Relaxed structures from a DFT study of B on Mg's site next to Na on Mg's site in MgO (Fm-3m)

They can include metastable forms, forms that only their symmetry keeps from distorting, and reference structures, such as a clean host or a free molecule. Many lattices were held, and may come from another functional. Learned potentials proposed many of the starting structures, and made any amorphous part.

A supercell with the defect (1 B, 78 Mg, 1 Na and 80 O atoms, charge -1, net moment 1 μB), relaxed in HSE06:
160
Lattice="4.2038 8.4076 -8.4076 8.4076 8.4076 4.2038 8.4076 -8.4076 4.2038" pbc="T T T"
Mg 4.114 6.33 -6.303
O 6.263 6.309 -6.341
Mg 6.283 8.406 -6.318
O 8.415 8.398 -6.296
Mg 8.413 10.507 -6.292
O 12.324 14.714 -4.314
O 8.445 2.069 -4.214
Mg 10.544 2.155 -4.214
O 2.107 4.188 -4.171
Mg 4.19 4.211 -4.205
O 6.31 4.199 -4.21
Mg 8.401 4.201 -4.212
O 10.492 4.224 -4.207
O 4.221 6.292 -4.157
Mg 6.286 6.307 -4.211
O 8.392 6.301 -4.211
Mg 10.502 6.307 -4.207
O 12.606 6.308 -4.203
O 6.306 8.4 -4.193
Mg 8.392 8.404 -4.207
O 10.507 8.388 -4.2
Mg 10.497 10.449 -4.194
O 8.383 10.48 -4.205
O 10.5 12.398 -4.203
Mg 12.515 12.61 -4.213
Mg 10.505 12.676 -2.167
Mg 10.535 -0.091 -2.101
O 8.427 -0.01 -2.12
O 2.114 2.107 -2.094
Mg 4.212 2.106 -2.096
O 6.32 2.105 -2.101
Mg 8.422 2.074 -2.118
O 10.512 2.062 -2.14
Mg 12.608 2.079 -2.114
O 14.713 2.101 -2.106
O 4.22 4.205 -2.082
Mg 6.31 4.198 -2.103
O 8.41 4.192 -2.108
Mg 10.509 4.199 -2.104
O 12.597 4.211 -2.091
Mg 14.713 4.205 -2.086
O 6.315 6.302 -2.098
Mg 8.408 6.301 -2.113
O 10.502 6.302 -2.105
Mg 12.605 6.304 -2.104
O 14.684 6.307 -2.117
O 8.407 8.401 -2.105
Mg 10.513 8.407 -2.099
O 12.61 8.405 -2.104
Mg 14.707 8.406 -2.097
Mg 8.418 10.528 -2.119
O 10.511 10.484 -2.084
Mg 12.596 10.518 -2.107
O 14.711 10.518 -2.104
Mg 16.809 10.506 -2.097
O 12.602 12.63 -2.116
Mg 14.686 12.625 -2.116
O 16.805 12.613 -2.105
O 12.604 -0.007 -1.995
Mg 16.808 6.312 -2.015
B 19.293 6.682 -0.401
O 18.917 8.122 -0.111
Mg 6.319 -2.106 -0.012
O 8.39 -2.102 0.028
O 2.228 -0.004 -0.004
Mg 4.234 0.011 0.001
O 6.316 -0.001 -0.007
Mg 8.417 -0.018 -0.005
O 10.499 0.013 0.046
Mg 12.604 -0.006 0.022
Na 0.06 0.061 -0.007
Mg 2.103 2.099 0.007
O 4.227 2.12 0.008
Mg 6.316 2.104 0.008
O 8.413 2.097 -0.007
Mg 10.51 2.083 -0.002
O 12.599 2.104 0.012
Mg 14.713 2.105 -0.001
Mg 4.221 4.211 0.027
O 6.319 4.234 0.036
Mg 8.406 4.192 0.002
O 10.501 4.197 -0.004
Mg 12.601 4.189 0.002
O 14.68 4.18 0
Mg 16.876 4.265 0.004
Mg 6.32 6.314 -0.033
O 8.407 6.296 -0.016
Mg 10.517 6.308 -0.011
O 12.591 6.303 0.004
Mg 14.654 6.293 0.009
O 16.602 6.296 -0.001
Mg 16.814 8.313 -0.013
Mg 8.426 8.431 -0.034
O 10.527 8.405 -0.011
Mg 12.608 8.421 0
O 14.689 8.429 -0.006
Mg 10.51 10.525 -0.009
O 12.616 10.522 0
Mg 14.716 10.503 -0.004
Mg 10.504 -2.112 0.058
Mg 8.464 6.342 2.042
Mg 16.88 6.3 2.035
O 8.428 8.43 1.965
Mg 6.311 -4.192 2.093
O 8.408 -4.19 2.098
Mg 10.517 -4.209 2.117
Mg 4.201 -2.098 2.098
O 6.298 -2.103 2.105
Mg 8.404 -2.103 2.106
O 10.52 -2.103 2.135
Mg 12.621 -2.106 2.116
Mg 6.308 -0.009 2.097
O 8.407 -0.007 2.112
Mg 10.508 0.003 2.116
O 12.614 0 2.12
Mg 14.714 0.008 2.094
O 6.312 2.07 2.085
Mg 8.404 2.092 2.107
O 10.506 2.108 2.114
Mg 12.608 2.106 2.105
O 14.708 2.103 2.105
O 4.225 4.221 2.113
O 8.405 4.208 2.093
Mg 10.497 4.2 2.11
O 12.596 4.205 2.11
Mg 14.721 4.215 2.089
O 16.815 4.208 2.098
O 10.507 6.31 2.111
Mg 12.614 6.311 2.108
O 14.686 6.305 2.119
Mg 10.509 8.428 2.109
O 12.624 8.414 2.091
Mg 14.723 8.395 2.092
Mg 6.314 4.191 2.187
O 18.913 6.3 2.303
O 6.394 6.394 2.284
O 8.402 -6.18 4.199
Mg 8.419 -4.179 4.208
O 10.532 -4.19 4.216
Mg 10.522 -2.103 4.222
O 12.652 -2.097 4.246
Mg 8.413 -0.006 4.207
O 10.517 -0.003 4.21
Mg 12.609 0 4.213
O 14.709 -0.001 4.19
O 8.425 2.074 4.204
Mg 10.496 2.111 4.209
O 12.606 2.111 4.21
Mg 14.722 2.121 4.187
O 16.813 2.122 4.186
O 10.471 4.244 4.2
Mg 12.61 4.208 4.204
O 14.711 4.2 4.204
Mg 16.831 4.217 4.194
Mg 10.559 6.342 4.198
O 12.625 6.294 4.209
Mg 14.75 0.06 6.245
O 12.617 0.001 6.297
O 14.716 2.107 6.312
Mg 16.834 2.105 6.309
